Crystal; Symmetry; Method; Result
AgMg2GaS4; I-42m, tetragonal; a calculation of effective masses (r2SCAN on HSE06's structure, without spin-orbit coupling); "density-of-states mass of the electrons 0.25 mₑ; density-of-states mass of the holes 6.83 mₑ; mean hole mass 2.92 mₑ; electrons' least distance to the next band, among the states near their edge 0.94 eV; electron mass in the lightest direction 0.25 mₑ; electron mass in the heaviest direction 0.27 mₑ"
Cs2Zn3SnP4; Ibam, orthorhombic; r2SCAN+rVV10; "density-of-states mass of the electrons 0.47 mₑ; density-of-states mass of the holes 1.09 mₑ; electrons' least distance to the next band, among the states near their edge 1.03 eV; electron mass in the lightest direction 0.18 mₑ; electron mass in the heaviest direction 4.33 mₑ; distance from the electrons' edge to the other spin's 0.00 eV"
Sc3RhO6; R-3, rhombohedral; r2SCAN+rVV10; "density-of-states mass of the electrons 6.57 mₑ; density-of-states mass of the holes 7.39 mₑ; electrons' least distance to the next band, among the states near their edge 0.00 eV; electron mass in the lightest direction 3.10 mₑ; electron mass in the heaviest direction 3.32 mₑ; distance from the electrons' edge to the other spin's 0.00 eV"
Ca2GdRuO6; C2/m; r2SCAN+rVV10; "density-of-states mass of the electrons 1.90 mₑ; density-of-states mass of the holes 4.76 mₑ; electrons' least distance to the next band, among the states near their edge 0.31 eV; electron mass in the lightest direction 0.64 mₑ; electron mass in the heaviest direction 1.05 mₑ; distance from the electrons' edge to the other spin's 0.00 eV"
MgCdO2; R-3m, rhombohedral; r2SCAN; "density-of-states mass of the electrons 0.26 mₑ; density-of-states mass of the holes 10.63 mₑ; electrons' least distance to the next band, among the states near their edge 4.69 eV; electron mass in the lightest direction 0.24 mₑ; electron mass in the heaviest direction 0.27 mₑ; distance from the electrons' edge to the other spin's 0.00 eV"
cadmium metagermanate ilmenite; -; r2SCAN; "density-of-states mass of the electrons 0.22 mₑ; density-of-states mass of the holes 12.43 mₑ; electrons' least distance to the next band, among the states near their edge 4.16 eV; electron mass in the lightest direction 0.22 mₑ; electron mass in the heaviest direction 0.23 mₑ; distance from the electrons' edge to the other spin's 0.00 eV"
Ba2Bi2O5; P21/c, monoclinic; r2SCAN+rVV10; "density-of-states mass of the electrons 0.59 mₑ; density-of-states mass of the holes 1.63 mₑ; electrons' least distance to the next band, among the states near their edge 1.03 eV; electron mass in the lightest direction 0.42 mₑ; electron mass in the heaviest direction 0.73 mₑ; distance from the electrons' edge to the other spin's 0.00 eV"
w-aluminum nitride; -; r2SCAN+rVV10, without spin-orbit coupling, at 300 K; "density-of-states mass of the electrons 0.31 mₑ; density-of-states mass of the holes 1.77 mₑ"
SnTeS; P21/c; r2SCAN+rVV10, without spin-orbit coupling, at 300 K; "density-of-states mass of the electrons 0.76 mₑ; density-of-states mass of the holes 2.20 mₑ"
Sc3GaO6; R-3; r2SCAN+rVV10; "density-of-states mass of the electrons 6.33 mₑ; density-of-states mass of the holes 7.28 mₑ; electrons' least distance to the next band, among the states near their edge 0.11 eV; electron mass in the lightest direction 3.57 mₑ; electron mass in the heaviest direction 3.73 mₑ; distance from the electrons' edge to the other spin's 0.00 eV"
ScInS3; I41/amd, tetragonal; r2SCAN+rVV10, without spin-orbit coupling, at 300 K; "density-of-states mass of the electrons 0.99 mₑ; density-of-states mass of the holes 5.65 mₑ"
MgZn2Se3; Cc, monoclinic; a calculation of effective masses (r2SCAN on HSE06's structure, without spin-orbit coupling); "density-of-states mass of the electrons 0.16 mₑ; density-of-states mass of the holes 2.17 mₑ; mean hole mass 0.86 mₑ; electrons' least distance to the next band, among the states near their edge 1.17 eV; electron mass in the lightest direction 0.16 mₑ; electron mass in the heaviest direction 0.17 mₑ"